First-principles data

We ran r2SCAN+rVV10 on an N atom (bonded to 2 C and P; one of 3 alike) of intact adsorbed P(NMe2)3 on bare (111)-oriented copper surface (coverage 1.14 per nm²) and found that its shortest bond length N-C is 1.44 Å, its longest bond length N-C is 1.45 Å, its bond length N-P is 1.68 Å and its height above the adsorbate-free surface's top heavy atom is 3.5 Å.
When an N atom (in C7H11HfN; bonded to 2 C and Hf, and to Zr of the surface) of the adsorbed product of the step O-H* + O-Hf(C5H5)(NMe2)2* → (O)2Hf(C5H5)(NMe2)* + HNMe2 (earlier: HfCp(NMe2)3 binds at O-H and loses NMe2 as HNMe2) on OH-terminated m-ZrO2(001) (7.5 bridging OH nm⁻²) (coverage 0.93 per nm²) is calculated with r2SCAN+rVV10 (remark: the product may have lower forms), the shortest bond length N-C is 1.46 Å, the longest bond length N-C is 1.47 Å, the bond length N-Hf is 2.23 Å, the bond length N-Zr (to the surface) is 2.45 Å and the height above the adsorbate-free surface's top heavy atom is 1.3 Å.
We ran r2SCAN+rVV10 on an N atom (bonded to 2 C and Sn; one of 2 alike) of intact adsorbed Sn(NMe2)4 on bare GaAs(110) (coverage 0.74 per nm²) (remark: partly dissociated, with a bond stretched by over 18%) and found that its shortest bond length N-C is 1.43 Å, its longest bond length N-C is 1.45 Å, its bond length N-Sn is 2.07 Å and its height above the adsorbate-free surface's top heavy atom is 2.4 Å.
When an N atom (in C4H12N2Ti; bonded to 2 C and Ti) of the adsorbed product of the step Ti(NMe2)3* → Ti(NMe2)2* + NMe2* (earlier: Ti(NMe2)4 dissociates at its bond to NMe2) on bare (110)-oriented tungsten surface (coverage 0.88 per nm²) is calculated with r2SCAN+rVV10 (remark: the product may have lower forms), the shortest bond length N-C is 1.44 Å, the longest bond length N-C is 1.45 Å, the bond length N-Ti is 1.94 Å and the height above the adsorbate-free surface's top heavy atom is 3.9 Å.
When an N atom (bonded to 2 C and Mo, and to Ru of the surface) of intact adsorbed Mo(NtBu)2(NMe2)2 on bare (0001)-oriented ruthenium surface (coverage 0.63 per nm²) is calculated with r2SCAN+rVV10 (remark: partly dissociated, with a bond stretched by over 18%), the shortest bond length N-C is 1.45 Å, the longest bond length N-C is 1.46 Å, the bond length N-Mo is 2.43 Å, the bond length N-Ru (to the surface) is 2.12 Å and the height above the adsorbate-free surface's top heavy atom is 2.2 Å.